At the hybrid DFT (HSE06) level, N on O's site next to Ti on Hf's site in monoclinic HfO2 (P21/c) (charge 0, spin 1/2, on the O site with 3 Hf at a mean 2.08 Å, about C1 symmetry, nucleus: Hf with 6 O at 2.04 to 2.24 Å and 1 N at 2.16 Å, 2.16 Å from the atom with the most spin) (remark: hardly checked against measurements for such a metal; this charge is never the stable one; the isotropic part lacks core polarization) shows a smallest-magnitude principal value of the ¹⁷⁷Hf hyperfine tensor of -15.9 MHz, a ¹⁷⁷Hf principal hyperfine coupling constant (middle by magnitude) of -19.2 MHz and a hafnium-177 hyperfine interaction tensor eigenvalue farthest from zero of -20.2 MHz.